First-principles data

- a free-standing (110) film of 8 cation layers cut from monoclinic (P21/c) HfO2, with 3 × (O replaced by 2 F) on each face per 38 Å² cell: r2SCAN+rVV10 (remark: not checked against measurements) effective coordination number (ECN) in cation layer 1 from the surface, top and bottom averaged 5.6, effective coordination number (ECN) in cation layer 2 from the surface, top and bottom averaged 7.4, effective coordination number (ECN) in cation layer 3 from the surface, top and bottom averaged 6.7, effective coordination number (ECN) in cation layer 4 from the surface, top and bottom averaged 6.7